Simulation summary

Q: What does AM05 give for GaHg2CuSe4 in I-4?
A: The energy of formation is -0.36 eV per atom.

Q: What does SG4 give for rock-salt YN in Fm-3m (+2.4% shear strain between [001] and [110])?
A: The energy relative to the unstrained cell is 3.231 meV/atom and the shear stress is 3.023 GPa.

Q: What does SOGGA give for LuKS2 in R-3m?
A: The lowest optical phonon at the zone centre (negative if imaginary) is 100.3 cm⁻¹.

Task: estimate the PET-MAD-S 1.6 (machine-learned potential) result for PtSSe in P-3m1 (remark: doubtful: it includes the strain energy of another functional's geometry).
Answer: energy of formation -0.46 eV per atom